- Ca4TiAs4 (space group P-43n): r2SCAN meta-GGA volume 26.2 Å3/atom
- MgZn2BeTe4 (space group I-4, no. 82), light: 450, lifetime: 1, gap: HSE06, bands: semilocal: a photovoltaic cell's simulation (drift-diffusion, with HSE06's gap and AMSET on r2SCAN's bands) laser power converter efficiency at a wavelength of 450 nm 62.8 %, open-circuit photovoltage under laser excitation at 450 nm 2.05 V, short-circuit current per unit incident power under 450 nm laser illumination 354 mA/W, fill factor (FF) under a 450 nm laser 87 %
- Zn2S3 (space group C222_1, no. 20): r2SCAN+rVV10 theoretical density 3.51 g/cc, energy above the convex hull of competing phases 71 meV/atom, cohesive energy Ec 3.23 eV atom⁻¹
- FePdPt (space group P4mm): r2SCAN meta-GGA (remark: the magnetic order is undecided) magnetic moment per atom 1.29 μB per atom